A neutral Ga vacancy (site 1 of 2) in ScGaN2 (Imma) (32-atom cell, from the pure elements) was studied in DFT (PBEsol), where its E<sub>f</sub> equals 5.73 eV.

Within PBEsol+D3(BJ), neutral Xe at an interstitial site (Xe<sub>i</sub>) in orthorhombic LiCl (Immm) (-2% biaxial (110) strain, 32-atom supercell, Li-rich conditions) (remark: doubtful: it includes the strain energy of another functional's geometry) is found to have an E<sub>f</sub> of 5.38 eV.